Simulation summary

We ran r²SCAN+rVV10 on TlEuPS4 in Pnma and found that its single-crystal elastic constant C44 is 14.9 GPa, its single-crystal elastic constant C55 is 24.3 GPa and its single-crystal elastic constant C66 is 6.9 GPa.

When orthorhombic NiPd2As2 in Ibam is calculated with r²SCAN, the single-crystal elastic constant C11 is 197 GPa, the single-crystal elastic constant C12 is 104 GPa, the single-crystal elastic constant C13 is 95.2 GPa, the single-crystal elastic constant C22 is 223 GPa, the single-crystal elastic constant C23 is 88.3 GPa and the single-crystal elastic constant C33 is 258 GPa.

When YScCu in P-62m is calculated with r²SCAN, the single-crystal elastic constant C11 is 91.7 GPa, the single-crystal elastic constant C12 is 73.0 GPa, the single-crystal elastic constant C13 is 42.6 GPa, the single-crystal elastic constant C33 is 113 GPa and the single-crystal elastic constant C44 is 48.4 GPa.

We ran r²SCAN on tetragonal Ca2Zn5Si3 in P4mm and found that its single-crystal elastic constant C11 is 139 GPa, its single-crystal elastic constant C12 is 41.0 GPa, its single-crystal elastic constant C13 is 39.1 GPa, its single-crystal elastic constant C33 is 166 GPa, its single-crystal elastic constant C44 is 56.2 GPa and its single-crystal elastic constant C66 is 37.6 GPa.

When cubic HfMoZn4 in F-43m is calculated with r²SCAN, the single-crystal elastic constant C11 is 276 GPa, the single-crystal elastic constant C12 is 90.6 GPa and the single-crystal elastic constant C44 is 93.6 GPa.

When KIrZnH6 in P312 is calculated with r²SCAN, the single-crystal elastic constant C11 is 96.8 GPa, the single-crystal elastic constant C12 is 49.0 GPa, the single-crystal elastic constant C13 is 15.0 GPa, the single-crystal elastic constant C33 is 50.7 GPa, the single-crystal elastic constant C44 is 7.3 GPa and the single-crystal elastic constant C15 is 0.9 GPa.

We ran r²SCAN on cubic Ba8CaB6N12 in Pm-3m and found that its single-crystal elastic constant C11 is 116 GPa, its single-crystal elastic constant C12 is 44.9 GPa and its single-crystal elastic constant C44 is 25.7 GPa.

We ran r²SCAN on monoclinic YAu2Ga3 in C2/m and found that its single-crystal elastic constant C44 is 28.5 GPa, its single-crystal elastic constant C55 is 25.5 GPa, its single-crystal elastic constant C66 is 34.4 GPa, its single-crystal elastic constant C15 is 5.6 GPa, its single-crystal elastic constant C25 is -6.0 GPa and its single-crystal elastic constant C35 is 22.1 GPa.

When monoclinic lead titanate in C2/m is calculated with r²SCAN+rVV10, the single-crystal elastic constant C11 is 177 GPa, the single-crystal elastic constant C12 is 83.7 GPa, the single-crystal elastic constant C13 is 57.0 GPa, the single-crystal elastic constant C22 is 226 GPa, the single-crystal elastic constant C23 is 73.1 GPa and the single-crystal elastic constant C33 is 81.1 GPa.

We ran r²SCAN on orthorhombic BaIr2Ga2 in Fddd and found that its single-crystal elastic constant C11 is 95.7 GPa, its single-crystal elastic constant C12 is 71.3 GPa, its single-crystal elastic constant C13 is 69.7 GPa, its single-crystal elastic constant C22 is 176 GPa, its single-crystal elastic constant C23 is 95.9 GPa and its single-crystal elastic constant C33 is 150 GPa.

When C7H5O2Cl in P-1 is calculated with r²SCAN+rVV10, the single-crystal elastic constant C11 is 17.5 GPa, the single-crystal elastic constant C12 is 8.6 GPa, the single-crystal elastic constant C13 is 7.6 GPa, the single-crystal elastic constant C22 is 18.7 GPa, the single-crystal elastic constant C23 is 17.3 GPa and the single-crystal elastic constant C33 is 34.8 GPa.

We ran r²SCAN on orthorhombic YScPdPt in Amm2 and found that its single-crystal elastic constant C44 is 22.2 GPa, its single-crystal elastic constant C55 is 40.8 GPa and its single-crystal elastic constant C66 is 45.3 GPa.

When monoclinic Nb4Rh3Pt2 in C2/m is calculated with r²SCAN, the single-crystal elastic constant C44 is 139 GPa, the single-crystal elastic constant C55 is 95.9 GPa, the single-crystal elastic constant C66 is 129 GPa, the single-crystal elastic constant C15 is 11.7 GPa, the single-crystal elastic constant C25 is 3.2 GPa and the single-crystal elastic constant C35 is -29.2 GPa.

When defect chalcopyrite HgAl2Se4 is calculated with r²SCAN, the single-crystal elastic constant C16 is 0.9 GPa.

When tetragonal Sr3Mn2O6 in I4/mmm is calculated with r²SCAN+U, the single-crystal elastic constant C11 is 254 GPa, the single-crystal elastic constant C12 is 105 GPa, the single-crystal elastic constant C13 is 62.7 GPa, the single-crystal elastic constant C33 is 200 GPa, the single-crystal elastic constant C44 is 68.3 GPa and the single-crystal elastic constant C66 is 105 GPa.

When rhombohedral Ba2Au6InSi in R-3m is calculated with r²SCAN, the single-crystal elastic constant C11 is 108 GPa, the single-crystal elastic constant C12 is 55.6 GPa, the single-crystal elastic constant C13 is 56.5 GPa, the single-crystal elastic constant C33 is 87.1 GPa, the single-crystal elastic constant C44 is 20.9 GPa and the single-crystal elastic constant C14 is -9.2 GPa.

When monoclinic cesium pentatitanate in C2/m is calculated with r²SCAN, the single-crystal elastic constant C46 is -17.5 GPa.

When monoclinic calcium diantimonide in P21/m is calculated with r²SCAN+rVV10, the single-crystal elastic constant C46 is -0.5 GPa.

We ran r²SCAN on LaNb2Ir2 in I4/mmm and found that its single-crystal elastic constant C11 is 248 GPa, its single-crystal elastic constant C12 is 130 GPa, its single-crystal elastic constant C13 is 115 GPa, its single-crystal elastic constant C33 is 190 GPa, its single-crystal elastic constant C44 is 47.0 GPa and its single-crystal elastic constant C66 is 67.5 GPa.

When Ce(CO3)F in P-62c is calculated with r²SCAN+U, the single-crystal elastic constant C11 is 173 GPa, the single-crystal elastic constant C12 is 85.4 GPa, the single-crystal elastic constant C13 is 55.9 GPa, the single-crystal elastic constant C33 is 266 GPa and the single-crystal elastic constant C44 is 36.0 GPa.

When HfTiNb6 in Cmmm is calculated with r²SCAN, the single-crystal elastic constant C44 is 43.8 GPa, the single-crystal elastic constant C55 is 19.2 GPa and the single-crystal elastic constant C66 is 26.8 GPa.

We ran r²SCAN on Mg6RhZn in I4/mmm and found that its single-crystal elastic constant C11 is 112 GPa, its single-crystal elastic constant C12 is 18.0 GPa, its single-crystal elastic constant C13 is 47.3 GPa, its single-crystal elastic constant C33 is 59.7 GPa, its single-crystal elastic constant C44 is 61.2 GPa and its single-crystal elastic constant C66 is 22.5 GPa.

When monoclinic Y4PtTe2S in P2/m is calculated with r²SCAN+rVV10, the single-crystal elastic constant C11 is 115 GPa, the single-crystal elastic constant C12 is 41.0 GPa, the single-crystal elastic constant C13 is 46.2 GPa, the single-crystal elastic constant C22 is 124 GPa, the single-crystal elastic constant C23 is 51.4 GPa and the single-crystal elastic constant C33 is 111 GPa.

We ran r²SCAN on La2ZnSi in P21/m and found that its single-crystal elastic constant C46 is 9.8 GPa.

When orthorhombic antimony in Imm2 is calculated with r²SCAN+rVV10, the single-crystal elastic constant C11 is 71.9 GPa, the single-crystal elastic constant C12 is 25.6 GPa, the single-crystal elastic constant C13 is 1.5 GPa, the single-crystal elastic constant C22 is 34.5 GPa, the single-crystal elastic constant C23 is 9.9 GPa and the single-crystal elastic constant C33 is 46.8 GPa.

When GeV3O9 in Cc is calculated with r²SCAN+U, the single-crystal elastic constant C44 is 20.0 GPa, the single-crystal elastic constant C55 is 46.9 GPa, the single-crystal elastic constant C66 is 44.8 GPa, the single-crystal elastic constant C15 is -12.3 GPa, the single-crystal elastic constant C25 is 3.4 GPa and the single-crystal elastic constant C35 is 11.5 GPa.

When monoclinic ZnFe2(SeO3)4 in Pc is calculated with r²SCAN+U, the single-crystal elastic constant C44 is 29.3 GPa, the single-crystal elastic constant C55 is 32.9 GPa, the single-crystal elastic constant C66 is 26.0 GPa, the single-crystal elastic constant C15 is 7.4 GPa, the single-crystal elastic constant C25 is -2.8 GPa and the single-crystal elastic constant C35 is -5.1 GPa.

We ran r²SCAN+rVV10 on triclinic C22H24N2O6 in P-1 and found that its single-crystal elastic constant C45 is -2.1 GPa, its single-crystal elastic constant C46 is 1.8 GPa and its single-crystal elastic constant C56 is 1.3 GPa.

When YAu2Al2 in P4/nmm is calculated with r²SCAN, the single-crystal elastic constant C11 is 167 GPa, the single-crystal elastic constant C12 is 70.2 GPa, the single-crystal elastic constant C13 is 95.2 GPa, the single-crystal elastic constant C33 is 164 GPa, the single-crystal elastic constant C44 is 45.3 GPa and the single-crystal elastic constant C66 is 34.3 GPa.

When orthorhombic SrGeOS2 in P212121 is calculated with r²SCAN, the single-crystal elastic constant C11 is 41.9 GPa, the single-crystal elastic constant C12 is 21.2 GPa, the single-crystal elastic constant C13 is 17.3 GPa, the single-crystal elastic constant C22 is 78.9 GPa, the single-crystal elastic constant C23 is 22.0 GPa and the single-crystal elastic constant C33 is 45.7 GPa.

When tetragonal Rh4Ir in I4/m is calculated with r²SCAN, the single-crystal elastic constant C11 is 511 GPa, the single-crystal elastic constant C12 is 185 GPa, the single-crystal elastic constant C13 is 213 GPa, the single-crystal elastic constant C33 is 485 GPa, the single-crystal elastic constant C44 is 214 GPa and the single-crystal elastic constant C66 is 184 GPa.

We ran r²SCAN+rVV10 on PdTe2Se2 in C2/m and found that its single-crystal elastic constant C44 is 15.1 GPa, its single-crystal elastic constant C55 is 5.0 GPa, its single-crystal elastic constant C66 is 14.6 GPa, its single-crystal elastic constant C15 is 1.9 GPa, its single-crystal elastic constant C25 is 0.8 GPa and its single-crystal elastic constant C35 is 0.0 GPa.